Computed values

GGA-PBEsol gives monoclinic Mo4WTaHgY9O32 (space group P2) a calculated least direct gap of 1.38 eV.

HSE predicts that orthorhombic SnZnO2 (space group Pca2_1) has a calculated least direct gap of 3.27 eV, a calculated band gap with spin-orbit coupling of 3.18 eV, a density of 5.42 g/cm³ and an energy above competing phases of 29 meV/atom.

HSE predicts that tetragonal Al2GaSb3 (space group I-4m2) has a calculated least direct gap of 1.43 eV.

HSE predicts that monoclinic Sc2S3 (space group C2/m) has a calculated least direct gap of 1.78 eV. Experimentally, Sc2S3 (Fddd) has a band gap of 2.8 eV.

r2SCAN+U gives tetragonal CuBO2 (space group I-42d) a calculated least direct gap of 2.27 eV.

HSE gives Tl3LaIn6Sn6Te18 (space group R32) a calculated least direct gap of 0.91 eV.

HSE predicts that hexagonal TiMg2O3 (space group P6_3/mmc) has a calculated least direct gap of 2.27 eV.

HSE gives orthorhombic Zn3CaO4 (space group Pmn2_1) a calculated least direct gap of 3.05 eV.

HSE predicts that orthorhombic TlCl3 (space group Fddd) has a calculated least direct gap of 3.38 eV.

HSE predicts that tetragonal HfPbCl6 (space group P4_2/m) has a calculated least direct gap of 4.65 eV and a calculated band gap with spin-orbit coupling of 4.04 eV.

HSE gives tetragonal Be2CuBS4 (space group P-42m) a calculated least direct gap of 2.84 eV.

r²SCAN predicts that trigonal Bi4Co4Zr4ScNaTe2 (space group P3m1) has a calculated least direct gap of 0.41 eV.

HSE predicts that orthorhombic VBiCa2O6 (space group Cmc2_1) has a calculated least direct gap of 4.21 eV.

HSE gives PbTi3O7 (space group P21/m) a calculated least direct gap of 4.66 eV, a density of 4.79 g/cm³ and an energy above competing phases of 41 meV/atom. Experiment gives it a density of 5790 kg/m³ (monoclinic).

HSE gives Zn3Ru8Te19 (space group Pmn21) a calculated least direct gap of 1.24 eV.

r2SCAN+U gives monoclinic VPt2O6 (space group C2/m) a calculated least direct gap of 0.74 eV and a calculated band gap with spin-orbit coupling of 0.66 eV.